Within r2SCAN, Y3ZnN (210) in Pm-3m is found to have a surface energy γ of 1.35 J/m2.